Computed values

Within r2SCAN molecular dynamics, the recoil ejection of H from the surface of Si(110), with one H on each top Si atom, then modified (added HCl: 1.6 per nm²) (kick along the outward normal to the H atom, which has 1 H-Si bond to the surface and lies 1.12 Å below the highest atom, 1.25 nm² cell at 0 K) (remark: not checked against measurements) is found to have an estimated residual outward kinetic energy of H after escape, for a recoil energy of 4.086 eV of 0.09 eV and an estimated residual outward kinetic energy of H after escape, for a recoil energy of 5.462 eV of 1.60 eV.